Simulation summary

We ran RPBE on r²SCAN geometries on W$_{Ag}$ in cubic silver (Fm$\bar{3}$m, cubic) and found that its W site moment, m(W) is 2.19 Bohr magnetons.
We ran r²SCAN+rVV10 on rescaled PBEsol geometries on the solute element W at the (0001)-oriented free surface of hexagonal ruthenium (P6$_{3}$/mmc, hexagonal) (unreconstructed, with the B step (close-packed, with a triangular microfacet), on the vicinal (01-19) surface with terraces 10.5 Å wide on average, between A and B steps in turn, one W per 8.1 Å of step, with W attached to the step as an adatom) and found that its W site moment, m(W) is 0.0 Bohr magnetons.
When the solute element W at the (111)-oriented free surface of cubic rhodium (Fm$\bar{3}$m, cubic) (unreconstructed, with the B step (close-packed, with a triangular microfacet), on the vicinal (332) surface with terraces 12.3 Å wide, one W per 8.0 Å of step, with W as an adatom on the terrace, in an fcc hollow) is calculated with GGA-PBEsol, the W site moment, m(W) is 0.0 Bohr magnetons.